DFT results

* K2Zn2SbAs (P-6m2): r²SCAN+rVV10 heat of formation -0.52 eV atom⁻¹
* Ru2Mg2Ge (P4/mbm): r2SCAN heat of formation -0.24 eV atom⁻¹
* Pt2CoNb (Pmmn): r2SCAN heat of formation -0.60 eV atom⁻¹
* La4Mn3RuSi4 (P-4m2): r2SCAN heat of formation -0.64 eV atom⁻¹
* Pd4Ba3Sb4 (C2/m): r²SCAN+rVV10 heat of formation -0.96 eV atom⁻¹
* La2ZnSb4 (P-4m2): r²SCAN+rVV10 heat of formation -0.95 eV atom⁻¹
* Sc6Cu2Ga (Immm): r2SCAN heat of formation -0.28 eV atom⁻¹
* Ga2CaBaSi2 (P6_3/mmc): r2SCAN heat of formation -0.54 eV atom⁻¹
* Be8W3Nb (P3m1): r2SCAN heat of formation -0.29 eV atom⁻¹
* Au6Sn2Bi (C2/c): r2SCAN heat of formation 0.00 eV atom⁻¹
* NiLaO3 (P4/mbm): r²SCAN+U heat of formation -2.46 eV atom⁻¹
* Sc6N2S (C2/m): r2SCAN heat of formation -1.35 eV atom⁻¹
* Ga6Zn8Ag (R-3): r2SCAN heat of formation 0.12 eV atom⁻¹
* Ti3Nb3Al2 (Pmmm): r2SCAN heat of formation -0.26 eV atom⁻¹
* Ni2ZrSi2 (P4/nmm): r2SCAN heat of formation -0.83 eV atom⁻¹
* InNaAs (C2/m): r²SCAN+rVV10 heat of formation -0.47 eV atom⁻¹